DFT results

Na2BaGeTe4 (I-42m), (100) surface
functional: r2SCAN+rVV10
surface energy: 0.4 J/m2

PbICl (P4/nmm), (001) surface
functional: r2SCAN+rVV10
ionization potential: 7.1 eV

ordered TiSnW0.5Mo0.5O7 (P-1)
functional: r2SCAN+rVV10
volume: 11 Å³/atom

Cs2SnS3 (Cmcm)
functional: r2SCAN
magnetic moment: 0.0 μB/atom

Sr3SbI3 (I4_132), Te_I center
functional: the study of a defect (r2SCAN, along one configuration coordinate)
room-temperature width of the acceptor's emission band: 0.35 eV
defect's Huang-Rhys factor: 29.2

ZrNiSb (F-43m)
functional: r2SCAN
volume: 19 Å³/atom

HgB4As4S (I-4), (100) surface
functional: r2SCAN+rVV10
surface energy: 0.7 J/m2

ZnGa2GeAsP3 (Cmc2_1)
functional: r2SCAN
static permittivity that screens a point charge: 12.3

BaHfTi2N4 (P4/nmm)
functional: PBEsol
density: 7.15 g/cm³
energy above competing phases: 125 meV/atom
states at Fermi level: 0.39 per eV per atom

Sc2ZrMoN4 (P2/c), (121) surface
functional: r2SCAN
surface energy: 1.4 J/m2

RbY2InSe4 (R-3m)
functional: DD-r2SCANH with spin-orbit coupling
excess of the least direct gap over the band gap by DD-r2SCANH: 0.88 eV

Cs2Ca2HfTa2O10 (P2_1/c)
functional: r2SCAN
bulk modulus: 64 GPa

MgVSi2O6 (C2/c)
functional: r2SCAN
bulk modulus: 130 GPa

AgS2 (C2/m)
functional: r2SCAN+rVV10
theoretical band gap: 0.0 eV

MoN (P6_3/mmc), (10-10) surface
functional: the study of adsorption in BEEF-vdW (on RPBE's structures)
spread of the adsorption energy of H over BEEF-vdW's ensemble: 0.11 eV
spread of the adsorption energy of N over BEEF-vdW's ensemble: 0.16 eV
spread of the adsorption energy of H less that of N over BEEF-vdW's ensemble: 0.20 eV

Pb8Tb18TiI18 (Cm)
functional: r2SCAN+rVV10
formation energy: -1.2 eV/atom

BaPa2O6 (C2/m)
functional: r2SCAN, of the electrons alone, at long wavelengths
birefringence: 0.069
refractive index: 2.269

Bi2P3N7 (P-421m)
functional: r2SCAN
density: 6.93 g/cm³
cohesive energy: 4.24 eV/atom

La6Rh5 (Pnnm)
functional: r2SCAN
density: 7.54 g/cm³
energy above competing phases: 0 meV/atom
cohesive energy: 5.38 eV/atom
states at Fermi level: 0.46 per eV per atom

Be4CdPo4Te (I-4)
functional: r2SCAN
theoretical band gap: 1.9 eV

MnFeCo2 (P4/mmm)
functional: r2SCAN
magnetic moment: 2.3 μB/atom

NaLiBi2Se4 (R-3m)
functional: HSE06
theoretical least direct gap: 1.67 eV

ordered InAs0.75P0.25 (P-43m)
functional: r2SCAN
magnetic moment: 0.0 μB/atom

Mg2CoNi3 (P6_3/mmc)
functional: r2SCAN
largest atomic moment: 1.82 μB
magnetisation: 0.39 T
size of the spin polarisation at Fermi level: 39 %
lead of parallel spins over the best other order: 31 meV per magnetic atom